First-principles data

Crystal & Space group & System & Method & Result & measured \\
\hline
Ba2V3O9 & P21 & - & r2SCAN+U & ρ 4.54 g/cm³; formation energy ΔE_cp relative to the most competing phases -1 meV per atom & - \\
Mg2BN2Cl & C2/c & - & r2SCAN & ρ 2.29 g/cm³; formation energy ΔE_cp relative to the most competing phases -4 meV per atom; cohesive energy of the solid 4.80 eV per atom & Mg2BN2Cl (orthorhombic): density = 2.385 g/cm³ (powder, X-ray density) \\
monoclinic Ba5In & C2/m & - & r2SCAN+rVV10 & ρ 4.02 g/cm³; formation energy ΔE_cp relative to the most competing phases 34 meV per atom; cohesive energy of the solid 2.50 eV per atom; density of states at the Fermi level 0.89 per eV per atom & - \\
monoclinic CuGa5Se8 & C2 & - & r2SCAN+rVV10 & ρ 5.28 g/cm³; formation energy ΔE_cp relative to the most competing phases -6 meV per atom; cohesive energy of the solid 3.58 eV per atom & - \\
monoclinic In4Se3S2 & C2/m & - & r2SCAN+rVV10 & ρ 5.76 g/cm³; formation energy ΔE_cp relative to the most competing phases 57 meV per atom; cohesive energy of the solid 3.41 eV per atom; density of states at the Fermi level 0.22 per eV per atom & - \\
tetragonal Y3ZnC3 & P4/mmm & - & r2SCAN+D4 & ρ 5.26 g/cm³; formation energy ΔE_cp relative to the most competing phases 186 meV per atom; density of states at the Fermi level 0.36 per eV per atom & - \\
rock-salt ZrS & Fm-3m & no spin & r2SCAN & ρ 5.74 g/cm³; cohesive energy of the solid 5.88 eV per atom; density of states at the Fermi level 0.658 per eV per atom & - \\
monoclinic Sm3SbO3 & C2/m & - & r2SCAN+rVV10 & ρ 7.42 g/cm³; formation energy ΔE_cp relative to the most competing phases 16 meV per atom & - \\
tetragonal NbPt2Zn & I4/mmm & - & r2SCAN & ρ 14.82 g/cm³; formation energy ΔE_cp relative to the most competing phases 118 meV per atom; cohesive energy of the solid 5.40 eV per atom; density of states at the Fermi level 0.50 per eV per atom & - \\
monoclinic Mg2Ru3O8 & C2/m & - & r2SCAN & ρ 5.55 g/cm³; formation energy ΔE_cp relative to the most competing phases 103 meV per atom; cohesive energy of the solid 5.10 eV per atom & - \\
tetragonal RhNbO4 & I41md & - & r2SCAN & ρ 6.41 g/cm³; formation energy ΔE_cp relative to the most competing phases 12 meV per atom; cohesive energy of the solid 5.94 eV per atom & - \\
rhombohedral Sc4Pt3Ga & R-3m & - & r2SCAN & ρ 9.62 g/cm³; formation energy ΔE_cp relative to the most competing phases 28 meV per atom; cohesive energy of the solid 5.65 eV per atom; density of states at the Fermi level 0.52 per eV per atom & - \\
tetragonal Y3Mg2Os & P4/mmm & - & r2SCAN & ρ 5.52 g/cm³; formation energy ΔE_cp relative to the most competing phases 18 meV per atom; cohesive energy of the solid 4.15 eV per atom; density of states at the Fermi level 0.46 per eV per atom & - \\
orthorhombic TaMo5 & Cmmm & - & r2SCAN & ρ 11.45 g/cm³; formation energy ΔE_cp relative to the most competing phases 7 meV per atom; cohesive energy of the solid 6.11 eV per atom; density of states at the Fermi level 0.47 per eV per atom & - \\
Rb2Pt2Ge & P-3m1 & no spin & optB86b-vdW & ρ 6.00 g/cm³; density of states at the Fermi level 0.498 per eV per atom & - \\
tetragonal Hf3SnO8 & I-42m & - & r2SCAN & ρ 9.70 g/cm³; formation energy ΔE_cp relative to the most competing phases 69 meV per atom; cohesive energy of the solid 7.02 eV per atom & - \\
orthorhombic Zr2AlSi2 & Immm & - & r2SCAN & ρ 5.14 g/cm³; formation energy ΔE_cp relative to the most competing phases 4 meV per atom; cohesive energy of the solid 5.65 eV per atom; density of states at the Fermi level 0.41 per eV per atom & - \\
Mo2SeS3 & P3m1 & - & r2SCAN+rVV10 & ρ 5.44 g/cm³; formation energy ΔE_cp relative to the most competing phases 7 meV per atom; cohesive energy of the solid 4.91 eV per atom & - \\
monoclinic Ni7Ge3 & C2/m & - & r2SCAN & ρ 9.22 g/cm³; formation energy ΔE_cp relative to the most competing phases 39 meV per atom; cohesive energy of the solid 4.62 eV per atom; density of states at the Fermi level 0.49 per eV per atom & - \\
Pd8Pt7WF48 & R-3 & - & r2SCAN0 & ρ 6.51 g/cm³; formation energy ΔE_cp relative to the most competing phases 36 meV per atom & - \\
tetragonal CoOsAl2 & P4/mmm & - & r2SCAN & ρ 9.96 g/cm³; formation energy ΔE_cp relative to the most competing phases 22 meV per atom; cohesive energy of the solid 5.47 eV per atom; density of states at the Fermi level 0.36 per eV per atom & - \\
orthorhombic Y4CN & Imma & - & r2SCAN & ρ 4.83 g/cm³; formation energy ΔE_cp relative to the most competing phases 40 meV per atom; cohesive energy of the solid 5.64 eV per atom; density of states at the Fermi level 0.58 per eV per atom & - \\
rhombohedral NaBiTe2 & R-3m & - & r2SCAN & ρ 6.14 g/cm³; formation energy ΔE_cp relative to the most competing phases -58 meV per atom; cohesive energy of the solid 2.62 eV per atom & - \\
triclinic Li12Fe4SbO3(HPO4)3(PO4)4(OH) & P1 & - & r2SCAN+U & ρ 3.28 g/cm³; formation energy ΔE_cp relative to the most competing phases 69 meV per atom & - \\
hexagonal TbNiAs & P-6m2 & - & r2SCAN & ρ 8.86 g/cm³; formation energy ΔE_cp relative to the most competing phases 37 meV per atom; density of states at the Fermi level 0.49 per eV per atom & - \\
orthorhombic TiNb4Mo3 & Pmmm & - & r2SCAN & ρ 8.72 g/cm³; formation energy ΔE_cp relative to the most competing phases 22 meV per atom; cohesive energy of the solid 6.00 eV per atom; density of states at the Fermi level 0.94 per eV per atom & - \\
hexagonal Th5Bi3 & P63/mcm & - & r2SCAN+rVV10 & ρ 11.68 g/cm³; formation energy ΔE_cp relative to the most competing phases 78 meV per atom; cohesive energy of the solid 5.45 eV per atom; density of states at the Fermi level 1.20 per eV per atom & - \\
triclinic Li4Cr2Ti3V3O16 & P1 & - & r2SCAN+U & ρ 3.94 g/cm³; formation energy ΔE_cp relative to the most competing phases 4 meV per atom & - \\
tetragonal CuMg24Ni7O32 & P4/mmm & - & r2SCAN+U & ρ 4.41 g/cm³; formation energy ΔE_cp relative to the most competing phases 7 meV per atom & - \\
cubic ordered Mg0.5Cd0.5Ag & Fm-3m & - & r2SCAN & ρ 8.00 g/cm³; formation energy ΔE_cp relative to the most competing phases -9 meV per atom; cohesive energy of the solid 2.28 eV per atom; density of states at the Fermi level 0.26 per eV per atom & - \\
La3Pt4In7 & C2/m & - & r2SCAN+rVV10 & ρ 10.40 g/cm³; formation energy ΔE_cp relative to the most competing phases 10 meV per atom; cohesive energy of the solid 4.86 eV per atom; density of states at the Fermi level 0.48 per eV per atom & - \\
LuIrCu & Imma & - & r2SCAN & ρ 14.60 g/cm³; formation energy ΔE_cp relative to the most competing phases 17 meV per atom; cohesive energy of the solid 5.77 eV per atom; density of states at the Fermi level 0.49 per eV per atom & - \\